Computed values

Q: What does DFT-HSE06 give for the F_O-C_O associate in hafnium zirconate (HfZrO4) (Pc) (polar orthorhombic phase, Hf and Zr in alternate (001) planes, charge 0, spin 1/2, on the O site with 1 Hf and 2 Zr at a mean 2.11 Å and the O site with 2 Hf and 2 Zr at a mean 2.19 Å, about C1 symmetry, nucleus: F with 2 Zr at 2.20 to 2.28 Å, 1 Hf at 2.26 Å and 1 O at 2.44 Å, part of the defect, 2.82 Å from the atom with the most spin) (remark: this charge is never the stable one; in a test radical the isotropic part was over 25% off the all-electron value)?
A: The principal fluorine-19 hyperfine coupling closest to zero is 0.65 MHz, the principal fluorine-19 hyperfine coupling of intermediate magnitude is -5.47 MHz, the principal value of A(¹⁹F) with the largest magnitude is -8.80 MHz and the core-polarization contribution to the isotropic ¹⁹F hyperfine constant is -0.25 MHz.